Calculated properties

At the DD-PBE0 on HSE06 geometries level, N on O's site next to Ta on Zr's site in monoclinic ZrO2 [P21/c] (charge +1, spin 1/2, on the O site with 3 Zr at a mean 2.09 Å, about C1 symmetry, nucleus: N with 1 Ta at 2.03 Å and 2 Zr at 2.18 to 2.25 Å, part of the defect and with the most spin) (remark: this charge is never the stable one) shows a ¹⁴N isotropic hyperfine coupling constant of 17.5 MHz, a ¹⁴N anisotropic hyperfine constant b (A∥ = a + 2b) of 36.0 MHz, a ¹⁴N nuclear quadrupole coupling constant of 6.14 MHz and a spin-up minus spin-down electron count in the atom's Voronoi cell of 0.830 electrons.

According to PBEsol on HSE06 geometries, the (O_N–S_N) defect complex in c-BN (charge +1, spin 1/2, about Cs symmetry, nucleus: N with 4 B at 1.55 to 1.57 Å, 3.68 Å from the atom with the most spin, mean of 2 alike) (remark: this charge is never the stable one) has a ¹⁴N isotropic hyperfine coupling constant of 11.3 MHz, a ¹⁴N anisotropic hyperfine constant b (A∥ = a + 2b) of 0.32 MHz, a ¹⁴N nuclear quadrupole coupling constant of -0.14 MHz and a spin-up minus spin-down electron count in the atom's Voronoi cell of 0.008 electrons.

According to DD-PBE0 on HSE06 geometries, the (Al_Si–B_Si) defect complex in β-Si3N4 (charge -1, spin 1/2, about Cs symmetry, nucleus: N with 1 B at 1.59 Å and 2 Si at 1.73 Å, 2.58 Å from the atom with the most spin, mean of 2 alike) has a ¹⁴N isotropic hyperfine coupling constant of 4.93 MHz, a ¹⁴N anisotropic hyperfine constant b (A∥ = a + 2b) of 1.75 MHz, a ¹⁴N nuclear quadrupole coupling constant of -2.59 MHz and a spin-up minus spin-down electron count in the atom's Voronoi cell of 0.028 electrons.

According to HSE06 hybrid DFT, the Sn_Al defect in wurtzite AlN (charge 0, spin 1/2, about Cs symmetry, nucleus: N with 4 Al at 1.89 to 1.90 Å, 3.49 Å from the atom with the most spin) (remark: this charge is never the stable one) has a ¹⁴N isotropic hyperfine coupling constant of 7.07 MHz, a ¹⁴N anisotropic hyperfine constant b (A∥ = a + 2b) of 0.51 MHz, a ¹⁴N nuclear quadrupole coupling constant of -0.08 MHz, a spin-up minus spin-down electron count in the atom's Voronoi cell of 0.015 electrons, a net s-electron spin within the atom's projector augmented-wave sphere of 0.002 electrons and a N_p↑ − N_p↓ in the atom's PAW sphere of 0.005 electrons.

At the HSE06 hybrid DFT level, N on O's site next to O on N's site in Si2N2O [Cmc21] (charge +1, spin 1/2, about C1 symmetry, nucleus: N with 3 Si at 1.72 Å, 2.68 Å from the atom with the most spin) shows a ¹⁴N isotropic hyperfine coupling constant of 8.01 MHz, a ¹⁴N anisotropic hyperfine constant b (A∥ = a + 2b) of 3.27 MHz, a ¹⁴N nuclear quadrupole coupling constant of -1.90 MHz, an asymmetry parameter of the electric-field-gradient (EFG) tensor of 0.02, a spin-up minus spin-down electron count in the atom's Voronoi cell of 0.057 electrons and a net s-electron spin within the atom's projector augmented-wave sphere of 0.003 electrons.

According to PBEsol on HSE06 geometries, the (In_Ga–v_N) defect complex in wurtzite GaN [P63mc, No. 186] (charge 0, spin 1/2, about Cs symmetry, nucleus: N with 4 Ga at 1.94 to 1.96 Å, 1.95 Å from the atom with the most spin, mean of 2 alike) has a ¹⁴N isotropic hyperfine coupling constant of 8.34 MHz, a ¹⁴N anisotropic hyperfine constant b (A∥ = a + 2b) of 0.99 MHz, a ¹⁴N nuclear quadrupole coupling constant of 0.37 MHz and a spin-up minus spin-down electron count in the atom's Voronoi cell of 0.021 electrons.

At the PBEsol on HSE06 geometries level, the (N_O–v_In) defect complex in InGaZnO4 (indium gallium zinc oxide) [P2/m, No. 10] (Ga and Zn ordered in rows, charge -1, spin 1/2, on the In site with 6 O at a mean 2.19 Å and the O site with 1 Ga and 3 In at a mean 2.15 Å, about C1 symmetry, nucleus: N with 1 O at 1.35 Å, 1 Ga at 2.00 Å and 1 In at 2.23 Å, part of the defect and with the most spin) (remark: this charge is never the stable one) shows a ¹⁴N isotropic hyperfine coupling constant of 22.6 MHz, a ¹⁴N anisotropic hyperfine constant b (A∥ = a + 2b) of 31.8 MHz and a spin-up minus spin-down electron count in the atom's Voronoi cell of 0.632 electrons.

According to r2SCAN on HSE06 geometries, the (Cl_C–N_C) defect complex in 4H-SiC (4H polytype, charge -1, spin 1/2, on the hexagonal site of C and the hexagonal site of C, about C1 symmetry, nucleus: N with 3 Si at 1.75 to 1.78 Å, part of the defect, 3.54 Å from the atom with the most spin) (remark: in a test radical the isotropic part was over 25% off the all-electron value) has a ¹⁴N isotropic hyperfine coupling constant of 1.43 MHz and a ¹⁴N anisotropic hyperfine constant b (A∥ = a + 2b) of 0.09 MHz.